Calculated properties

Q: What does r2SCAN on HSE06 geometries give for the ($\mathrm{Si_{Al}}$ + $\mathrm{Si_{Al}}$) complex in corundum (aluminum(III) oxide) (charge +1, spin 1/2, about C1 symmetry, nucleus: O with 3 Al at 1.80 to 1.91 Å, 2.3 Å from the atom with the most spin) (remark: this charge is never the stable one; in a test radical the isotropic part was over 25% off the all-electron value)?
A: The Fermi contact hyperfine coupling a$_{iso}$ of ¹⁷O is -99.0 MHz and the anisotropic ¹⁷O hyperfine coupling constant b (A∥ = a + 2b) is -11.5 MHz.

Task: estimate the r2SCAN on HSE06 geometries result for the point defect $\mathrm{Ta_{Ga}}$ in beta-gallium sesquioxide (charge +1, spin 1/2, on the Ga site with 6 O at a mean 2.00 Å, about Cs symmetry, nucleus: O with 2 Ga at 1.85 to 1.97 Å and 1 Ta at 2.01 Å, 2.01 Å from the atom with the most spin, mean of 2 alike) (remark: sensitive to the k-mesh; in a test radical the isotropic part was over 25% off the all-electron value).
Answer: Fermi contact hyperfine coupling a$_{iso}$ of ¹⁷O -4.07 MHz and anisotropic ¹⁷O hyperfine coupling constant b (A∥ = a + 2b) -3.76 MHz